MnP₄ in Cc, no. 9, ruthenium incorporated on the manganese sublattice (site 2 of 2), on 1 of 8 sublattice sites; PBEsol+DMFT; highest long-lived on-site d-electron moment in the paramagnetic (PM) phase 0.742 μB; highest instantaneous on-site magnetic moment of the d electrons 1.767 μB
ordered Cd₀.₄Zn₀.₆S₀.₄Se₀.₆(100) surface in Imm2, no. 44, t_film = 8.0 Å; GGA-PBEsol; calculated energy gap 1.6 eV
Mn₃Cr₂V in P4/mmm, no. 123, neutral manganese-on-vanadium antisite defect, 24 atoms/cell; rVV10; density of states within about 0.4 eV of the Fermi energy 1.378 states/eV per atom; spin polarization P close to the Fermi level 11.29 %; net spin magnetisation per cell 3.572 μB; largest on-site spin moment 2.021 μB
Ru₃MoTi₄ in P4/mmm, no. 123; r2SCAN meta-GGA; unit cell dimension a 3.075 angstrom; unit cell dimension c 12.46 angstrom